{"compound": "BaP2N4", "space_group": "P6322", "method": "HSE06 hybrid DFT", "computed VBM–CBM gap [eV]": 4.25}
{"compound": "(010)-oriented super-Cmcm InSb surface", "method": "RPBE", "surface energy [J m⁻²]": 0.16}
{"compound": "ordered Bi2Te0.5S2.5", "space_group": "P2/m", "method": "HSE06 with spin-orbit coupling", "offset of the lowest direct bandgap above the fundamental bandgap (HSE06 hybrid functional with spin–orbit interaction) [eV]": 0.11, "SOC-induced band gap narrowing (HSE06) [eV]": 0.79}
{"compound": "Mn3V3O8", "space_group": "P-1", "method": "r2SCAN meta-GGA", "cell volume per atom [A^3/atom]": 10.9}
{"compound": "Ba2Au12Ge7", "space_group": "P-3", "method": "r2SCAN meta-GGA", "formation energy from the elements [eV/atom]": -0.23}
{"compound": "Co3NiPt4", "space_group": "P4mm", "system": "(112) surface", "method": "r2SCAN meta-GGA", "surface energy [J m⁻²]": 1.87}
{"compound": "Sc2Ta3Ge4", "space_group": "Pnma", "method": "r2SCAN meta-GGA", "magnetic moment [Bohr magnetons per atom]": 0.00}
{"compound": "K2Pb3O4", "space_group": "P1", "method": "r2SCAN meta-GGA", "cell volume per atom [A^3/atom]": 22.3}
{"compound": "Na2GeO3", "space_group": "Cc", "system": "He(i) defect", "method": "r2SCAN meta-GGA", "remark": "in a cell of 24 atoms", "He binding energy (one added atom) [eV]": -0.35, "lattice volume expansion due to a single helium interstitial [Å³]": 9.5}
{"compound": "TlMg5RhSn11O30", "space_group": "Cm", "method": "HSE06 hybrid DFT", "computed band-gap energy (incl. SOC) [eV]": 1.87, "theoretical density [g cm⁻³]": 5.86, "energy above the convex hull of competing phases [meV/atom]": 73}
{"compound": "CuIn2PS2", "space_group": "I-4m2", "method": "r2SCAN meta-GGA", "theoretical density [g cm⁻³]": 4.73, "energy above the convex hull of competing phases [meV/atom]": 16, "atomization energy per atom [eV/atom]": 3.53}
{"compound": "Ba8Zn9Al2Si35", "space_group": "R3", "method": "r2SCAN meta-GGA", "cell volume per atom [A^3/atom]": 21.4}
{"compound": "N-wollastonite (YSiO2N)", "space_group": "C2/c", "method": "r2SCAN+U, at the ground state's structure", "estimated depth of the Ce³⁺ 5d level below the conduction band edge [eV]": 0.66}
{"compound": "In2Sn7Te10", "space_group": "P4/mmm", "method": "r2SCAN+rVV10", "formation energy from the elements [eV/atom]": -0.25}
{"compound": "CrTi23O48", "space_group": "Cm", "method": "r2SCAN meta-GGA", "remark": "the magnetic order is undecided", "site magnetic moment (max.) [Bohr magnetons]": 1.53, "saturation magnetisation μ_0M_s [T]": 0.03, "E(lowest non-FM order) − E(FM) [meV per magnetic atom]": 0.0}
{"compound": "Sr4GeTe2", "space_group": "I-42d", "method": "DD-RSH-CAM with spin-orbit coupling", "computed VBM–CBM gap [eV]": 1.55}
{"compound": "(21-30)-oriented Sc2GeN surface", "space_group": "P63/mmc", "method": "r2SCAN meta-GGA", "surface energy [J m⁻²]": 1.52}
{"compound": "Ba2TaSbO6", "space_group": "R3", "method": "HSE06 hybrid DFT", "magnetic moment [Bohr magnetons per atom]": 0.00}
{"compound": "Ti3SnNb2O13", "space_group": "P2/m", "method": "r2SCAN+U", "formation energy from the elements [eV/atom]": -2.92}
{"compound": "Ag45Bi30As2", "space_group": "P-1", "method": "r2SCAN+rVV10", "magnetic moment [Bohr magnetons per atom]": 0.00}
{"compound": "alpha-InCl", "space_group": "P213", "method": "HSE06 hybrid DFT", "computed VBM–CBM gap [eV]": 2.61}
{"compound": "Ca3O(CO4)", "space_group": "I4/mcm", "method": "r2SCAN meta-GGA", "cell volume per atom [A^3/atom]": 11.0}
{"compound": "MgIn4SnTe4I3Br", "space_group": "P3m1", "method": "r2SCAN meta-GGA", "bulk modulus B [GPa]": 13}
{"compound": "Mg5O4F2", "space_group": "P-3m1", "method": "r2SCAN meta-GGA", "bulk modulus B [GPa]": 77}
{"compound": "Hg2Cd3SeS4", "space_group": "I-4m2", "method": "G0W0@r2SCAN (with r2SCAN's spin-orbit coupling added)", "computed direct bandgap Eg,dir (G0W0 with SOC) [eV]": 1.04, "computed difference between the direct and fundamental band gaps (G0W0+SOC) [eV]": 0.00}
{"compound": "(110)-oriented PtP4F12 surface", "space_group": "I-43m", "method": "r2SCAN+rVV10", "IP [eV]": 6.97}
{"compound": "KGd2YO4I2", "space_group": "P4/mmm", "method": "r2SCAN+rVV10", "formation energy from the elements [eV/atom]": -3.07}
{"compound": "(01-1)-oriented Bi14PdBr16 surface", "space_group": "P-1", "method": "r2SCAN+rVV10", "surface energy [J m⁻²]": 0.22}
{"compound": "NiPt2Si3", "space_group": "Pnma", "method": "r2SCAN meta-GGA", "bulk modulus B [GPa]": 188}
{"compound": "NiGa2", "space_group": "Im-3m", "method": "r2SCAN meta-GGA", "G-modulus [GPa]": 56, "tensile modulus [GPa]": 145}
{"compound": "WRu3", "space_group": "P-6m2", "method": "r2SCAN meta-GGA", "bulk modulus B [GPa]": 328}
{"compound": "BiSb4Te2", "space_group": "R-3m", "method": "vdW-DF-cx", "magnetic moment [Bohr magnetons per atom]": 0.00}